Calculated properties

| Formula | Space group | Method | Result |
|---|---|---|---|
| LiNb2O5 | C2/m, #12 | HSE06 | electronic permittivity 5.11; lowest optical vibration at Γ -95 cm⁻¹; highest vibration at Γ, with the longitudinal shift 900 cm⁻¹ |
| Bi24Sb2O41 | P222 | r²SCAN | electronic permittivity 5.59; lowest optical vibration 23 cm⁻¹; highest vibration at Γ, with the longitudinal shift 716 cm⁻¹ |